* rhombohedral Pd₄Al₃Ge in R3: r2SCAN mass density 8.25 g/cm^3, E_hull (compound itself excluded from the hull) 24 meV atom⁻¹, cohesive energy E_c 4.66 eV/atom, density of states at the Fermi energy 0.20 per eV per atom
* rhombohedral DyAl₃ in R3̄m: r2SCAN critical strain at the ideal tensile strength 24 %, theoretical tensile strength along c 14.1 GPa